DFT results

hydroxylated monoclinic ZrO₂(1̄11), with 4.5 bridging OH per nm², after replacing 0.8 OH per nm² by F, lateral cell area of 1.33 nm² by r²SCAN+rVV10 (remark: from a provisional projection) => mean F-Zr ICOHP for added F bonded to 1 Zr -5.76 eV, ICOBI bond index of the F–Zr bonds, averaged over added F with Zr coordination number 1 0.70
Ir(111) slab with a p(2×2) array of O adatoms in threefold fcc positions (¼ monolayer), surface Ir atom (bonded to O and 9 Ir, and to O of the adsorbate; 1.2 Å below the adsorbate-free surface's top heavy atom; one of 4 alike) beside reacted O3 (split into O2 (on Ir) and O (on Ir)), at a coverage of 0.98/nm² by PBEsol ΔSCF on r²SCAN+rVV10 geometries (remark: other products may be lower) => BE(Ir 4f7/2) relative to the Fermi edge with single-line experimental calibration 61.00 eV, Ir 4f7/2 binding energy shift relative to the substrate peak 0.19 eV
gaseous NH2I⁺, doublet, cation of: iodoamine by ωB97X-D3(BJ) => centre-to-ligand N–H distance 1.015 Å, N–I distance 1.909 Å, θ(H–N–H) 118 deg, angle subtended at N by H and I 121 deg
free-standing (111) slab of cubic (Fm-3m) HfO₂ with 4 cation layers, clean surface, symmetry-constrained by HSE06 on r²SCAN+rVV10 geometries (remark: not checked against measurements; keeps its phase only while its symmetry is held) => E_surf (mean of both faces) 0.98 J/m2, relative energy with the bulk monoclinic (P21/c) phase set to zero 573.3 meV per cation, abs. face-to-face vacuum-level offset 0.00 eV